Computed values

At the r²SCAN level, monoclinic Zr2Sb2O7 (C2/c, no. 15) shows an enthalpy of formation of -2.58 eV/atom.

At the r2SCAN+U level, orthorhombic FeO (Immm, no. 71) shows an enthalpy of formation of -1.41 eV/atom. Experimentally, FeO (Fm-3m) has a formation enthalpy of -271.9 kJ/mol (298 K).

According to r²SCAN, tetragonal Li2Sr2O3 (I4/mmm, no. 139) has an enthalpy of formation of -2.37 eV/atom.

According to r²SCAN, GeTaO4 (Pnna) has an enthalpy of formation of -2.41 eV/atom.

At the r2SCAN+rVV10 level, tetragonal Al2GeS (I-42d, no. 122) shows an enthalpy of formation of -0.50 eV/atom.

According to r2SCAN+rVV10, monoclinic TaO2(CO2)2 (C2/m, no. 12) has an enthalpy of formation of -1.71 eV/atom.

According to r2SCAN+rVV10, triclinic Mn2VTe5 (P1, no. 1) has an enthalpy of formation of -0.48 eV/atom.

At the r2SCAN+rVV10 level, orthorhombic Pb5O4 (Pbcm, no. 57) shows an enthalpy of formation of -1.11 eV/atom.

At the r2SCAN+rVV10 level, Ti2VTeSe4 (P-1) shows an enthalpy of formation of -1.13 eV/atom.

According to HSE, Zn7Be5Si6O24 (P1) has an enthalpy of formation of -2.44 eV/atom.

According to r²SCAN, Nb2Fe (Cmmm) has an enthalpy of formation of 0.02 eV/atom.

According to r²SCAN, orthorhombic Mn4Al9 (Fmm2, no. 42) has an enthalpy of formation of -0.16 eV/atom.